Simulation summary

formula & space group & method & result \\
\hline
Cd$_2$SCl$_2$ & P$\bar{3}$m1 & r2SCAN+D4 & ρ 4.72 g/cm3 \\
Li5BCH2 & P-3m1 & r²SCAN & ρ 1.11 g/cm3; energy above the convex hull of competing phases 24 meV atom⁻¹; cohesion energy 3.26 eV/atom; density of states at the Fermi level 0.12 per eV per atom \\
ScTaSe2S2 & C2/m & vdW-DF3-opt2 & ρ 5.61 g/cm3; energy above the convex hull of competing phases 79 meV atom⁻¹; density of states at the Fermi level 0.20 per eV per atom \\
LiBa$_2$Au & R3m & r²SCAN & ρ 4.94 g/cm3; cohesion energy 2.69 eV/atom \\
K$_3$Cu$_3$Ta$_2$S$_8$ & C2/c & r2SCAN+rVV10 & ρ 3.93 g/cm3; energy above the convex hull of competing phases -4 meV atom⁻¹; cohesion energy 4.65 eV/atom \\
LiBi$_2$ & Fm$\bar{3}$m & r2SCAN+rVV10 & ρ 8.76 g/cm3; energy above the convex hull of competing phases 68 meV atom⁻¹; cohesion energy 2.45 eV/atom; density of states at the Fermi level 0.39 per eV per atom \\
Ba$_2$SnBi$_2$ & Immm & r2SCAN+rVV10 & ρ 7.16 g/cm3; energy above the convex hull of competing phases 42 meV atom⁻¹; cohesion energy 3.48 eV/atom; density of states at the Fermi level 0.45 per eV per atom \\
LaNiSnH$_2$ & P6$_3$/mmc & r2SCAN+rVV10 & ρ 7.24 g/cm3; energy above the convex hull of competing phases -29 meV atom⁻¹; cohesion energy 4.12 eV/atom; density of states at the Fermi level 0.32 per eV per atom \\
AgGaSiTe4 & I-4 & r2SCAN+rVV10 & ρ 5.47 g/cm3; energy above the convex hull of competing phases 11 meV atom⁻¹; cohesion energy 3.21 eV/atom \\
KSnP & P3m1 & r2SCAN+rVV10 & ρ 3.57 g/cm3; energy above the convex hull of competing phases 14 meV atom⁻¹; cohesion energy 3.10 eV/atom \\
NaLiAs$_2$S$_4$ & Pc & r²SCAN & ρ 2.92 g/cm3; energy above the convex hull of competing phases 5 meV atom⁻¹; cohesion energy 3.23 eV/atom \\
Tl3SbO4 & P63 & r²SCAN & ρ 6.79 g/cm3; energy above the convex hull of competing phases 101 meV atom⁻¹; cohesion energy 3.57 eV/atom \\